two-step thermal ALD of Ru on Ru(10$\bar{1}$5) with a Ru(ethylbenzene)(1,3-CHD) half-cycle followed by the H$_{2}$ half-cycle, doses: 10 Pa for 2 s then 100 Pa for 10 s, with 5 s purges, PhEt: ethylbenzene, chd: 1,3-cyclohexadiene
functional: a mean-field microkinetic model on rev-vdW-DF2 (worse than guessing on published processes)
remark: this model missed its lab check; every site acts as a step edge in the model; the precursor already loosens a ligand as it lands; the model has no sink for the precursor's carbon, so any that stays limits growth; by-products leave only because the model's crowding weakens their binding; self-limited growth, with solid C favoured; growth that counts as self-limited may still rise with the dose
net Ru growth per cycle (400 °C): 11 atoms/nm²

Cu(Me-amd) adsorbed on Al-terminated θ-CuAl2(001) precovered with 6.8 CH3 per nm², 1.46 nm² cell, Me-amd: N,N'-dimethylacetamidinate
functional: optB88-vdW//rev-vdW-DF2
remark: the same calculation in rev-vdW-DF2 missed its lab check on clean surfaces; the surface itself rearranges; the layer rearranges into a higher form than its reference, and a lower one may exist; an adsorbed state may be short-lived
change in adsorption energy from the clean surface (positive if weaker): 0.95 eV

CH$_{3}$ on CH$_{3}$-covered Al/Sc-terminated Al$_{3}$Sc(111) (8.6 CH$_{3}$ per nm² precoverage), lateral cell area: 1.16 nm²
functional: rev-vdW-DF2
net Bader charge on the adsorbate: -0.73 e
work function change on adsorption: -0.02 eV
highest harmonic wavenumber of the adsorbate: 3066 cm-1

α-quartz SiO2 (P3221), C on O's site next to interstitial Li, charge 0, spin 1/2, about C1 symmetry, nucleus: O with 2 Si at 1.61 to 1.62 Å, 2.8 Å from the atom with the most spin
functional: r2SCAN on HSE06 geometries
remark: in a test radical the isotropic part was over 25% off the all-electron value
isotropic ¹⁷O hyperfine coupling a: -4.53 MHz
axial ¹⁷O hyperfine coupling b (A∥ = a + 2b): -5.55 MHz

reaction 10 Ti(CH3)Cl3(g) + Si2Cl6(g) + 5 H2(g) → TiSi2(s) + 9 TiCl4(g) + 10 CH4(g)
functional: RPBE//rev-vdW-DF2
remark: this method missed its lab check, putting depositions too far uphill
electronic reaction energy: -11.34 eV
reaction free energy with each gas at 1 bar (200 °C): -11.06 eV
reaction free energy with each gas at 1 bar (300 °C): -11.18 eV
reaction free energy with each gas at 1 bar (400 °C): -11.27 eV

HfF$_{4}$(100) with a single HfF$_{4}$ unit added, reaction Hf* + 4 F* + 3 SiI4(g) → HfFI3(g) + 3 SiFI3(g) at the added Hf atom (originally bonded to 6 F), A = 1.52 nm² per surface cell
functional: r2SCAN+rVV10
remark: this method missed its lab check on which materials etch
overall reaction energy per atom removed: 1.38 eV

HfO$_{2}$/SiO$_{2}$/strained-Si$_{0.75}$Ge$_{0.25}$(001) stack (Si in-plane lattice parameter), added Sb atom (bonded to 2 Ge at 2.59 to 2.60 Å and 1 Si at 2.63 Å; 0.2 Å into the Si0.75Ge0.25 from the Si0.75Ge0.25/SiO2 interface at the channel's lower face) at a Si dangling bond (backed by two Ge and one Si) with Sb in place of the Si (charge 0; 0.2 Å into the Si0.75Ge0.25 from the Si0.75Ge0.25/SiO2 interface at the channel's lower face) in a stack
functional: HSE06 ΔSCF
remark: atoms' shifts narrowly missed their lab check; one small model of the interface; the alloy is an ordered stand-in
difference of the Sb 3d binding energy from that of gaseous SbH3 (the solid's counted from the valence band maximum of Si0.75Ge0.25, and the gas's from the vacuum level): -8.07 eV

Si(100)-(2×1):H (one H per dimer atom), reaction Si-H* + BEt3 → Si-BEt2* + C2H6 (ligand exchange on a hydrogen-ended surface), lateral cell size 1.18 nm²
functional: HSE06-D3(BJ)//r2SCAN+rVV10
remark: its k-points omit Γ, so the gap may be too wide
lowest unoccupied level of the slab (after the step, with any gaseous product gone, relative to vacuum): -3.09 eV